{"compound": "C2HfTa", "space_group": "R-3m, No. 166", "system": "element: C, hole: whole", "method": "r2SCAN, with a whole hole", "first inflection of the C K edge with a whole hole [eV]": 282.6, "first peak of the C K edge with a whole hole [eV]": 284.9, "cross-section at the first peak of the C K edge with a whole hole [Mb]": 1.615, "tallest peak of the C K edge with a whole hole [eV]": 292.4}
{"compound": "rock-salt TiC", "space_group": "Fm-3m", "system": "element: C, hole: whole", "method": "r2SCAN, with a whole hole", "first inflection of the C K edge with a whole hole [eV]": 281.6, "first peak of the C K edge with a whole hole [eV]": 284.9, "cross-section at the first peak of the C K edge with a whole hole [Mb]": 2.614, "tallest peak of the C K edge with a whole hole [eV]": 284.9}